AgAsBr₄ [#15] by r2SCAN+rVV10 => As–Br nearest-neighbor distance 2.42 Å, Ag–Br nearest-neighbor distance 2.80 Å
Ba3Ca [Immm] by r²SCAN => Ba–Ca nearest-neighbor distance 4.14 Å
Sr₂PdCmO₆ [#14] by r²SCAN => Pd–O nearest-neighbor distance 2.01 Å, shortest Cm–O bond length 2.16 Å, Sr–O nearest-neighbor distance 2.55 Å
Ac₂N₂Te [#15] by r²SCAN => nearest-neighbour N–N distance 1.41 Å, Ac–N nearest-neighbor distance 2.40 Å, Ac–Te nearest-neighbor distance 3.38 Å